First-principles data

crystal  space group  case  method  result
Pd₂B  Pnnm, orthorhombic  -  r2SCAN  phonon-limited resistivity at 300 K along the best direction in r2SCAN, with any correction for spin-orbit coupling 7.78 μΩ cm
NaBaNb₂O₆  P4/mmm, tetragonal  -  r2SCAN  phonon-limited resistivity at 300 K along the best direction in r2SCAN, with any correction for spin-orbit coupling 15.82 μΩ cm
Sc₃N₂S  P3̄m1, trigonal  spin-orbit: if heavy  r2SCAN  phonon-limited resistivity at 300 K along the best direction in r2SCAN, with any correction for spin-orbit coupling 11.71 μΩ cm; ratio of the highest to the lowest resistivity by direction in r2SCAN, with any correction for spin-orbit coupling 5.55; phonon-limited resistivity at 77 K by Ziman's formula in r2SCAN, with any correction for spin-orbit coupling 0.62 μΩ cm; rise of the phonon-limited resistivity with temperature at 300 K in r2SCAN, with any correction for spin-orbit coupling 0.482 % per K; Drude lifetime of the electrons at 300 K in r2SCAN, with any correction for spin-orbit coupling 20.8 fs; plasma energy in r2SCAN, with any correction for spin-orbit coupling 3.82 eV
MgSc₂S₃  P3̄m1, trigonal  -  r2SCAN  phonon-limited resistivity at 300 K along the best direction in r2SCAN, with any correction for spin-orbit coupling 48.75 μΩ cm